{"formula": "GaHf₆As₂", "sg": "P3, trigonal", "xc": "HSE06", "calculated band gap [eV]": 0.00}
{"formula": "Mg₄KPAs₂", "sg": "P4/mmm, tetragonal", "case": "pressurized to 4 GPa", "xc": "QSGW", "calculated band gap [eV]": 1.69}
{"formula": "InB₃N₃P", "sg": "Amm2, orthorhombic", "case": "pressurized to 6 GPa", "xc": "r²SCAN", "calculated band gap [eV]": 0.00}
{"formula": "ScY₃Ca₂O₈", "sg": "Cm, monoclinic", "xc": "PBEsol", "calculated band gap [eV]": 2.98}
{"formula": "Zn₇S₅SeTe", "sg": "R3m, rhombohedral", "xc": "PBEsol", "calculated band gap [eV]": 0.17}
{"formula": "wurtzite-stannite CdCu₂SiS₄", "case": "pressurized to 5 GPa", "xc": "HSE12", "calculated band gap [eV]": 2.98, "expt.": "CdCu2SiS4 (wurtz-stannite, Pmn21) at ambient pressure: band gap = 2.45 eV (300 K, indirect)"}
{"formula": "FeWV₆", "sg": "Amm2, orthorhombic", "xc": "AM05", "calculated band gap [eV]": 0.00}
{"formula": "MgAu₄Ca₅", "sg": "P4/mmm, tetragonal", "case": "+1.2% [001] uniaxial strain", "xc": "PBEsol", "calculated band gap [eV]": 0.00}
{"formula": "O", "sg": "P41212", "case": "at 2 GPa", "xc": "HSE06+D3(BJ)", "calculated band gap [eV]": 3.21}
{"formula": "Al₆Se₅S", "sg": "P3m1, trigonal", "case": "pressurized to 0.5 GPa", "xc": "HSE06+D3", "calculated band gap [eV]": 1.96}
{"formula": "Co3Ni7", "sg": "Amm2", "xc": "rMS-RPBEl", "calculated band gap [eV]": 0.00}
{"formula": "Ni₂Mg", "sg": "Pnma, orthorhombic", "xc": "HSE06", "calculated band gap [eV]": 0.00}
{"formula": "CdMgSSe", "sg": "R3m, rhombohedral", "case": "-1.5% [0001] uniaxial strain", "xc": "HSE06", "calculated band gap [eV]": 2.24}
{"formula": "Sn₄CoRuCa₂", "sg": "Amm2, orthorhombic", "case": "+1.5% (001) biaxial strain", "xc": "LDA", "calculated band gap [eV]": 0.00}
{"formula": "PtSeO₄", "sg": "Cmcm, orthorhombic", "xc": "GW (G0W0@r²SCAN)", "calculated band gap [eV]": 1.29}
{"formula": "scheelite-type yttrium orthovanadate", "case": "-3% [001] uniaxial strain", "xc": "HSE06", "calculated band gap [eV]": 4.47, "expt.": "unstrained YVO4 (I41/amd): band gap = 3.5 eV"}
{"formula": "Co₂IrSc", "sg": "P4/mmm, tetragonal", "xc": "PBEsol", "calculated band gap [eV]": 0.00}
{"formula": "SnCd₃SSe₃", "sg": "Cm, monoclinic", "xc": "PBEsol", "calculated band gap [eV]": 0.00}
{"formula": "C₇H₈O₂Te", "sg": "P-1, triclinic", "case": "pressurized to 4 GPa", "xc": "HISS+SOC", "calculated band gap [eV]": 2.54}
{"formula": "Au₃Mn", "sg": "I4/mmm, tetragonal", "xc": "vdW-DF-C09", "remark": "not the ground state", "calculated band gap [eV]": 0.00}
{"formula": "Co₂RuTa", "sg": "P4/mmm, tetragonal", "case": "+2.4% [100] uniaxial strain", "xc": "rSCAN", "calculated band gap [eV]": 0.00}
{"formula": "Ag₃Pd₃CaSr₂Ba₃", "sg": "C2, monoclinic", "case": "+2% (100) biaxial strain, out-of-plane dimension fixed", "xc": "r²SCAN+rVV10", "calculated band gap [eV]": 0.00}
{"formula": "MoZr₂Ge₂", "sg": "P4/mbm, tetragonal", "case": "constrained to the Ti₂MoGe₂ lattice", "xc": "HSE06", "calculated band gap [eV]": 0.00}
{"formula": "Sc₄SrBaO₈", "sg": "P-31m, trigonal", "case": "constrained to the BaSrAl₄O₈ lattice", "xc": "DD-r²SCANH", "calculated band gap [eV]": 7.19}
{"formula": "ZnPd₆Ta", "sg": "P4/mmm, tetragonal", "xc": "PBEsol", "calculated band gap [eV]": 0.00}
{"formula": "In₄AuY₅", "sg": "P4/mmm, tetragonal", "xc": "r²SCAN", "calculated band gap [eV]": 0.00}
{"formula": "PdTeO₃", "sg": "P2₁/m, monoclinic", "case": "+2% (001) biaxial strain", "xc": "HSE12", "calculated band gap [eV]": 2.77}
{"formula": "RuK₂H₆", "sg": "P-3m1, trigonal", "xc": "PBEsol+DMFT", "calculated band gap [eV]": 0.83}
{"formula": "In₇P₂AsSb₄", "sg": "R3m, rhombohedral", "xc": "HSE12s", "calculated band gap [eV]": 0.00}
{"formula": "Ga₃Se₂S", "sg": "P3m1, trigonal", "case": "pressurized to 8 GPa", "xc": "mBEEF", "calculated band gap [eV]": 1.25}
{"formula": "C₂HgN₂Se₂", "sg": "P2₁/c, monoclinic", "case": "-3% [010] uniaxial strain, lateral dimensions fixed", "xc": "LDA", "calculated band gap [eV]": 2.24}
{"formula": "Zr8Ru3Zn", "sg": "P4/mmm", "xc": "r²SCAN", "calculated band gap [eV]": 0.00}